the gas-phase dissociative electron attachment e⁻ + TaO(NH2) → TaO + NH2⁻ by PBE0-D3(BJ)//ωB97X-D3(BJ) (remark: not checked against measurements) => thermochemical threshold E_th(0 K) 3.59 eV
vacuum-separated Hf0.5Zr0.5O2 (010) slab containing 6 cation layers and constructed from the monoclinic structure (space group P21/c), alternating Hf and Zr planes, 2 NH3 adsorbed per 27 Å² cell on each surface by r2SCAN+rVV10 (remark: not checked against measurements) => longitudinal surface stress along the 5.11 Å edge of the surface cell (negative if compressive) -1.21 N/m, τ_⊥ (surface stress normal to the 5.11 Å cell edge, tension positive) 0.06 N/m, absolute value of the shear surface stress τ_xy with x parallel to the 5.11 Å lattice vector 0.12 N/m
reaction AlH(dmap)* → Al(dmap)* + H* on Al/Ni-terminated NiAl(110), dmap: 1-dimethylamino-2-propoxide by r2SCAN+rVV10//rev-vdW-DF2 (remark: the same calculation in rev-vdW-DF2 missed its lab check) => activation energy from the adsorbed reactant 0.10 eV
amorphous In-Ga oxide (In:Ga = 1:1), In atom (bonded to 5 O; 3.35 Å from the defect) at an O vacancy holding two H (charge +2; as one H on metal and a hydroxyl; the missing O was bonded to 1 In and 2 Ga; nearest metals In at 2.0 Å, Ga at 2.2 Å, Ga at 2.2 Å, Ga at 3.2 Å and In at 3.3 Å) by HSE06 on r2SCAN geometries (remark: such values missed their lab check, which had only other elements; a learned potential made the glass; the structure isn't a minimum in HSE06) => ¹¹⁵In quadrupolar coupling constant C_Q -247 MHz
an isolated pair of neutral Co and Se atoms, lowest electronic state found, relative to the separate atoms by scalar-relativistic LDA (remark: not checked against measurements) => energy relative to the separated atoms at R = 0.25 Å 9457.1 eV, energy relative to the separated atoms at R = 0.3 Å 6206.6 eV, energy relative to the separated atoms at R = 0.35 Å 4176.0 eV, energy relative to the separated atoms at R = 0.4 Å 2826.9 eV, energy relative to the separated atoms at R = 0.45 Å 1984.3 eV, energy relative to the separated atoms at R = 0.5 Å 1441.6 eV
gaseous InMe(iPr)⁻, anion of: isopropyl(methyl)indium by ωB97M-V//ωB97X-D3(BJ) => ground state multiplicity M 1
a-In-Zn-O (cation ratio In:Zn = 1:2), interstitial H (charge 0; as H on metal; nearest metals Zn at 1.7 Å, Zn at 1.8 Å, In at 2.8 Å, Zn at 2.9 Å and Zn at 3.3 Å) by LAK on r2SCAN geometries (remark: not checked against measurements; a learned potential made the glass; the structure isn't a minimum in HSE06; this form is never the stable one in HSE06) => second-moment width √M_2 of the full In, Ga and H ESR hyperfine envelope 12.8 mT, rms EPR linewidth ΔB_rms (whole pattern, In, Ga and H hyperfine structure, top-contributing nucleus left out) 9.0 mT, spin participation ratio (as a fraction of a cell of about 160 atoms) 0.056
Si at the fcc Rh Σ5 (310)[001] symmetric tilt GB, one solute per 0.91 nm² of boundary area by RPBE (remark: only its sign in r2SCAN was checked against measurements) => Rice-Wang embrittlement energy per solute atom, signed negative for embrittlers and positive for cohesion enhancers, solute at its lowest-energy site on either fracture surface -0.32 eV
tetragonal PbTiO3:Nb (Nb_Ti at a head-to-tail 90° DW, wall plane (101)), DW area 89 Å² per defect, defect charge state +1, frac. coords. (0.5, 0.5, 0.5) in the nonpolar parent cell by r2SCAN on r2SCAN+rVV10 geometries (remark: not checked against measurements; the periodic cell distorts the wall's potential step; uncorrected for its images' field, which can attract the wall) => defect–domain-wall binding energy (positive = attractive) 0.072 eV, abs(ΔE) between the two domains 0.003 eV
gas-phase reaction Mo(CO)5(NCMe) → Mo(CO)4(NCMe) + CO, NCMe: acetonitrile by a collision-limit estimate on CCSD(T)//PBE0-D3(BJ) (remark: not checked against measurements) => upper limit of log10 k∞ (k∞ in s⁻¹) at 200 °C 2.6, upper limit of log10 k∞ (k∞ in s⁻¹) at 300 °C 5.4, upper limit of log10 k∞ (k∞ in s⁻¹) at 400 °C 7.4
gas-phase dissociation RhCp(CO)(PH3) → Rh(CO)(PH3) + Cp by B2GP-PLYP-D3(BJ)//ωB97X-D3(BJ) (remark: not checked against measurements) => BDE at 0 K 3.92 eV
the gas-phase reaction Sc(acac)3 → Sc(acac)2 + acac, acac: acetylacetonate by a collision-limit estimate on ωB97M-V//PBE0-D3(BJ) with Lindemann falloff (remark: not checked against measurements) => upper-limit log10 k (k in s⁻¹) at 300 °C with 100 Pa of N2 as bath gas -24.4
gaseous SiMe(OtBu), name: (tert-butoxo)(methyl)silicon by ωB97M-V//ωB97X-D3(BJ) (remark: not checked against measurements; the ion is at best metastable) => EA_ad -0.03 eV
substitutional F on the O site in amorphous Ga-Zn-O (Ga:Zn = 1:5), 4-fold O site, pre-defect Zn–O distances 1.93/1.95/1.95/2.02 Å by HISS (remark: a learned potential made the glass; not checked against measurements; one site in one model; the ion has left its site, so it's more like an interstitial near a neutral vacancy) => (+1/-1) charge transition level below the CBM 0.11 eV
isolated neutral S–Tc diatomic system, lowest-lying state found, unrestricted orbitals by scalar-relativistic Hartree-Fock (remark: unlike r2SCAN's) => net number of unpaired electrons at 0.7 Å 3, net number of unpaired electrons at 1.2 Å 3, net number of unpaired electrons at 1.3 Å 5, net number of unpaired electrons at 1.4 Å 5, net number of unpaired electrons at 1.5 Å 5
Sr dissolved interstitially in amorphous silicon nitride SiN:H with 20% H, for q = +2, averaged over cells with only the lowest-energy site of each counted by DFT-r2SCAN (remark: the glass is a bond-switching model; the guest binds to a flaw of the glass in some cells) => Sr Bader charge 1.62 e, M_tot 0 Bohr magnetons
the aqueous conversion of [WO(HO2)(H2O2)(O2)(OH)] (roughly pentagonal bipyramidal, singlet, ligand bound by 3 O and 2 OH, protonated at O and coordinated O ×2) to [WO(HO2)2(O2)(H2O)] (pentagonal bipyramidal, singlet, ligand bound by 4 O and 1 OH, protonated at O and coordinated O), balanced by liquid water; ligand, in any protonation state: peroxide by r2SCAN-D4/SMD//B3LYP-D4 with no outer waters (remark: not checked against measurements) => standard Gibbs free energy change at 25 °C -2.3 kJ mol⁻¹
TiC (titanium carbide) (space group Fm-3m), vacancy-mediated Zn diffusion, substitutional on the C site, paired with V_C by optB86b-vdW on r2SCAN geometries (remark: the same calculation in r2SCAN missed its lab check) => Q at fixed vacancy concentration 2.76 eV
isolated neutral Li–Ge diatomic system, pair potential normalized to the Coulomb repulsion of the bare nuclei, lowest electronic state obtained by scalar-relativistic r2SCAN (remark: not checked against measurements) => ratio of the interatomic potential to the unscreened nuclear Coulomb repulsion at 1.3 Å 0.00649, ratio of the interatomic potential to the unscreened nuclear Coulomb repulsion at 1.4 Å 0.00487, ratio of the interatomic potential to the unscreened nuclear Coulomb repulsion at 1.5 Å 0.00311, ratio of the interatomic potential to the unscreened nuclear Coulomb repulsion at 1.6 Å 0.00162, ratio of the interatomic potential to the unscreened nuclear Coulomb repulsion at 1.8 Å -0.000605, ratio of the interatomic potential to the unscreened nuclear Coulomb repulsion at 2 Å -0.00202
(101) surface of α-cristobalite SiO2 with a single-silanol density of 4.9 nm⁻², Si atom (in C6H14NSi; bonded to N and 2 C, and to O of the surface) of the adsorbed product of the step O-H* + SiMe3(NC4H8) → O-SiMe2(NC4H8)* + CH4, coverage = 0.61/nm2 by HSE06 ΔSCF on r2SCAN+rVV10 geometries (remark: not checked against measurements; the product may have lower forms) => core-level Si 2p3/2 binding-energy shift (relative to Si bonded to N and 3 C in gaseous SiMe3(NC4H8)) 1.29 eV
WZ AlN(0001) between (0001)-oriented titanium plates with no voltage across them, 8 cation planes thick, hcp Ti strained to fit the film, single domain by self-consistent HSE06 on r2SCAN+rVV10 geometries (remark: the same calculation in HSE06 missed its lab check; the electrode is strained by up to 5.9%; an interface reacted; a hybrid is unreliable in the metal) => electron barrier height for polarization directed away from the interface 2.37 eV, Φ_n (P pointing toward the interface) 3.49 eV, hole injection barrier at the electrode from which the polarization points away 3.33 eV, Φ_p (P pointing toward the interface) 2.21 eV
substrate-free ZrO2 film 2 cation layers thick, cut parallel to the (100) plane of the non-polar Pbcn crystal, orientation given in the axes of a 5.0 × 5.6 × 5.2 Å cell, both faces clean by r2SCAN+rVV10 (remark: not checked against measurements; the Pbcn crystal isn't quite a minimum; the film left that phase as it relaxed, and what it became depends on the search) => slab energy in excess of the bulk crystal divided by the total area of both surfaces 1.445 J m-2, energy difference E − E_m (m: bulk monoclinic P21/c phase) 1454.7 meV per cation, magnitude of the vacuum potential step across the slab 0.00 eV
aqueous reaction with reactants HF and Ge(OH)(GeH3)(SiH3)2 and products GeF(OH)(GeH3)(SiH3) and SiH4, undissociated solutes at 1 mol L⁻¹ in pure water, no explicit solvent molecules by PBE0-D3(BJ)/SMD//B3LYP-D4 (remark: checked against only a few measurements; the continuum hydrates HF too weakly) => reaction Gibbs energy Δ_rG at 25 °C -41.4 kJ mol⁻¹
otherwise H-passivated Si(111) surface, reaction CH3* + H* → CH4(g) (recombinative desorption) at two neighbouring top atoms (Si-CH3 and Si-H), 1.15 nm² surface cell by r2SCAN+rVV10 (remark: its k-points omit Γ, so the gap may be too wide) => position of the slab's highest filled level on the vacuum scale prior to the reaction step -4.85 eV, lowest unoccupied energy level of the starting slab with respect to vacuum -3.58 eV